r2SCAN meta-GGA gives a-HfO2/a-In2O3 interface with a nearby oxygen vacancy (0.5 Å into the amorphous In2O3 from interface 2, total charge +1, reaction: H in the O vacancy → the vacancy + H on a nearby anion) (remark: one path at one site in one model; the products have a lower arrangement; not checked against measurements) a reverse energy barrier of 0.63 eV and a reaction energy, ΔE of 0.37 eV.
HSE06 hybrid DFT predicts that Fe substituting for In (Fe_{In}) in bixbyite In2O3 (Ia-3) (ground-state structure at each charge state q) (remark: the supercell may bias an open shell's anisotropy; not checked against measurements) has a (+1/0) charge transition level above the VBM at -1.5% hydrostatic volume change of 0.770 eV, a (+1/0) charge transition level above the VBM at +1.5% hydrostatic volume change of 0.743 eV, a thermodynamic transition level +1/0 above the valence band edge for -2% biaxial strain on (001), in the most stable defect orientation of 0.756 eV, a thermodynamic transition level +1/0 above the valence band edge for +2% biaxial strain on (001), in the most stable defect orientation of 0.735 eV, a Fermi level above E_V at which the stable charge state changes between +1 and 0, for the lowest-energy defect orientation at -1% strain under uniaxial stress along [110] of 0.797 eV and a Fermi level above E_V at which the stable charge state changes between +1 and 0, for the lowest-energy defect orientation at +1% strain under uniaxial stress along [110] of 0.792 eV.
r2SCAN meta-GGA predicts that the C–O complex (C_{Si}–O_{C}) in 4H-SiC (ground-state structure at each charge state q) (remark: not checked against measurements) has a double donor level (+1/+2) above E_v of 0.91 eV, a linear pressure coefficient of ε(+2/+1) − E_VBM of 4 meV/GPa and a rate of change with pressure of E_C − E_T for the (+2/+1) level of -1 meV/GPa.
scalar-relativistic LDA gives an isolated pair of neutral Ga and Ag atoms (lowest electronic state found, relative to the separate atoms) (remark: not checked against measurements) an energy relative to the separated atoms at R = 0.7 Å of 661.3 eV, an energy relative to the separated atoms at R = 0.8 Å of 404.4 eV, an energy relative to the separated atoms at R = 0.9 Å of 254.1 eV, an energy relative to the separated atoms at R = 1 Å of 161.0 eV, an energy relative to the separated atoms at R = 1.1 Å of 100.7 eV and an energy relative to the separated atoms at R = 1.2 Å of 62.33 eV.
r²SCAN + dilute-defect thermodynamics gives Si on Hf's site in Hf2Si (I4/mcm) (remark: not checked against measurements) an effective defect formation energy in the stoichiometric compound at low temperature of 2.70 eV.
ωB97M-V//PBE0-D3(BJ) gives gaseous Zr(OH) an energy of the quartet relative to the doublet of 31.4 kJ/mol.
ωB97M-V//ωB97X-D3(BJ) predicts that the gas-phase fragmentation [ZnF(OH)]⁺ → [ZnF]⁺ + OH (remark: not checked against measurements) has a ΔE of dissociation at 0 K of 2.13 eV.
r2SCAN meta-GGA predicts that an O atom (bonded to 2 In and 2 Ga; 3.29 Å from the defect) at an O vacancy holding one H (charge +1; as H on metal; the missing O was bonded to 2 Ga and 1 Zn; nearest metals Ga at 1.8 Å, Ga at 2.1 Å, Zn at 2.7 Å, In at 3.6 Å and In at 3.9 Å) in low-density a-InGaZnO4 (ρ = 5.24 g/cm³) (remark: not checked against measurements; a learned potential made the glass; without the cell's charged background, about 0.2 eV higher per unit of positive charge; with the core hole its sign may differ) has a ΔE_B(O 1s, initial state) with respect to the pristine-film O average of 0.50 eV and an initial-state O 1s core-level binding energy shift relative to the same atom in the defect-free structure of -0.12 eV.